DFT results

TiMo<sub>2</sub>Si<sub>6</sub> (001) [C222], 13.0 Å thick / DFT-r2SCAN / workfunction 4.29 eV
InAl<sub>3</sub>O<sub>6</sub> [R3], neutral V<sub>Al</sub> defect (site 2 of 3), 40-site supercell / DFT-r2SCAN / net spin magnetization integrated over the cell 3 μB / maximum atom-resolved spin moment 0.377 μB
AuAlS3 [Cc], (010) surface, 11.3 Å film / DFT-PBE / calculated band gap E<sub>g</sub> 0.69 eV
AlSb [F-43m], (110) surface, 8.7 Å film / PBE+D3(BJ) (remark: doubtful: it includes the strain energy of another functional's geometry) / surface energy per unit area 0.77 J m⁻²
orthorhombic PtSi [Pnma], neutral V<sub>Pt</sub> defect, 32-site supercell, μ_Si at the Si-rich limit / DFT-PBEsol / E<sub>f</sub> 0.35 eV
tr3-CaSi<sub>2</sub> (11-20), 3.8 Å thick / DFT-r2SCAN / DOS near E<sub>F</sub> (about ±0.2 eV) 0.342 states/eV per atom
In<sub>2</sub>CTe (11-20) [R3m], 5.9 Å thick / DFT-PBEsol / calculated E<sub>g</sub> (direct) 0.410 eV
Cs3KLi2La2Cl12 [P-4m2] / DFT-PBE / calculated band gap E<sub>g</sub> 4.59 eV
WMo<sub>2</sub>S<sub>3</sub>Se<sub>3</sub> [Cm], 2D sheet, 1 layer thick / LAK / calculated band gap E<sub>g</sub> 1.76 eV
CrB, thin film exposing the (001) face, ≈7 Å thick, Cr → V substitution at the outermost Cr sites / DFT-PBE / workfunction 4.22 eV
SnPtSe<sub>4</sub> [C2/c], 2D sheet, 1 layer thick / DFT-PBE / VBM depth below vacuum 5.89 eV
ZrSnGeSiO<sub>8</sub> [P-1] / MACE-MPA-0 (machine-learned potential) / shear modulus (VRH average) 104.5 GPa / E<sub>Hill</sub> 264.7 GPa / highest Gamma-point phonon wavenumber of the calculated cell 774.3 cm-1
MoSeTe [P6<sub>3</sub>mc], 2D sheet, 3-layer slab / r²SCAN+rVV10 (remark: doubtful: the gap is so narrow that the bands may be crossed or inverted) / calculated band gap E<sub>g</sub> 0.06 eV
HfTe<sub>2</sub> [P-3m1], Ti<sub>Hf</sub> defect, 1 out of 9 / vdW-DF2 (remark: doubtful: it includes the strain energy of another functional's geometry) / substitution energy E<sub>sub</sub> 0.59 eV
WC-type VC (11-20), 7.0 Å thick / DFT-r2SCAN (remark: doubtful) / DOS near E<sub>F</sub> (about ±0.2 eV) 0.375 states/eV per atom / maximum atom-resolved spin moment 0.598 μB
MnFeNi<sub>2</sub> [P4mm] / PET-OMat-S (machine-learned potential) / formation energy from the elements 0.00 eV per atom